Computed values

With r²SCAN, we obtain for the (100) facet of Sc2CdGe2 [P4/mbm, No. 127] a work function Φ of 4.23 eV. With HSE06, we obtain for La2Ta2(TeO4)(PO4)4(SO4) [P1, No. 1] a heat of formation of -2.40 eV per atom. With r²SCAN, we obtain for Ca3In2Ge3 [Pnma, No. 62] a ρ_calc of 4.72 g/cm^3, a decomposition energy ΔEd (compound minus competing phases) of 22 meV/atom, an energy of cohesion of 3.44 eV per atom and a DOS at EF of 0.04 per eV per atom. Calculations on MoNCl3 [P-1] with HSE06 yield a calculated bandgap energy of 2.72 eV. Calculations on the (101) facet of Y7InV8O32 [I-4, No. 82] with r²SCAN yield a specific surface energy of 1.08 J/m2. With r²SCAN, we obtain for Zn2Ta2O7 [Fd-3m, No. 227] a modulus of rigidity of 82 GPa and an elastic modulus of 210 GPa. Calculations on Sr3Cu2O5 [Immm] (element: Cu) with PBEsol+U+V yield a mean Hubbard parameter U from linear-response calculations of 9.78 eV, an average metal–ligand intersite Hubbard V from linear response of 1.20 eV and a fraction of d character at the top of the valence band in PBEsol+U+V of 4 %. Calculations on pseudobrookite Ga2TiO5 with HSE06 yield a magnetic moment of 0.00 μB/atom.